Ti5Co (space group R-3m) was studied in PET-OMat-S (machine-learned potential), where its K_0 equals 120 GPa.